Simulation summary

With r2SCAN+rVV10, we obtain for Pd_5 on clean rutile TiO2(110) (lowest flat-lying form) (remark: depends on the slab's thickness) a shortest Pd-Pd distance within the cluster of 2.47 Å, a shortest distance to a surface O atom of 2.15 Å, a net Bader charge on the cluster of 0.59 e, a net Hirshfeld spin moment on the cluster of 0.0 μB and an adhesion energy against the free cluster frozen in this shape (positive if bound) of 5.69 eV.